With HSE06 on r2SCAN geometries, we obtain for an O atom (bonded to 2 In and 2 Ga at 1.91 to 2.26 Å) in amorphous indium gallium zinc oxide with an atomic ratio of In:Ga:Zn = 2:3:1 (quenched structure 4, no defects) (remark: such values missed their lab check; a learned potential made the glass) a ¹⁷O quadrupole coupling constant (C_Q) of 2.75 MHz.